Simulation summary

Q: What does PBEsol+D3(BJ) give for Hg5S4Se (space group I-4m2)?
A: The heat of formation is -0.28 eV atom⁻¹.

Task: estimate the r2SCAN meta-GGA result for In3GaSe3S (space group P3m1, #156) (remark: doubtful: it includes the strain energy of another functional's geometry).
Answer: heat of formation -0.66 eV atom⁻¹

Task: estimate the PW91 result for AuVO2 (space group R-3m, #166) (remark: doubtful: it relaxed to a cell whose proportions differ from the given one's by over 8%).
Answer: heat of formation -1.68 eV atom⁻¹

Task: estimate the PET-OMat-S (machine-learned potential) result for Ga5AlSbAs5 (space group Pm, #6).
Answer: heat of formation -0.30 eV atom⁻¹

Q: What does rSCAN give for In5AlN6 (space group P3m1, #156) (remark: doubtful: it includes the strain energy of another functional's geometry)?
A: The heat of formation is -0.28 eV atom⁻¹.

Q: What does PW91 give for SiGe (space group P63/mmc, #194)?
A: The heat of formation is 0.37 eV atom⁻¹.

Q: What does PBE+U give for NaNiVO4 (space group Cmcm, #63)?
A: The heat of formation is -2.03 eV atom⁻¹.

Q: What does DFT (PBE) give for GeSi3O8 (space group P321, #150) (remark: doubtful: it includes the strain energy of another functional's geometry)?
A: The heat of formation is -2.50 eV atom⁻¹.

Q: What does PBE+D3(BJ) give for Au4C3 (space group R-3m)?
A: The heat of formation is 1.65 eV atom⁻¹.

Task: estimate the DFT (PBE) result for CrVO4 (space group Cmmm) (started as Cmmm).
Answer: heat of formation -2.15 eV atom⁻¹

Task: estimate the DFT (PBE) result for InGaAl2O6 (space group R3).
Answer: heat of formation -2.31 eV atom⁻¹

Q: What does SevenNet-0 (machine-learned potential) give for HfSiC2 (space group P63mc, #186)?
A: The heat of formation is -0.24 eV atom⁻¹.

Task: estimate the PBE+D3(BJ) result for In8Te3Se3S2 (space group P3m1, #156).
Answer: heat of formation -0.40 eV atom⁻¹

Task: estimate the PET-OMat-S (machine-learned potential) result for Mo3Ag (space group Pm-3m).
Answer: heat of formation 0.41 eV atom⁻¹

Q: What does PBE+D3(BJ) give for Sc2Se3 (space group R-3m)?
A: The heat of formation is -1.67 eV atom⁻¹.

Q: What does r2SCAN meta-GGA give for Pb3SnO (space group Pm-3m)?
A: The heat of formation is -0.31 eV atom⁻¹.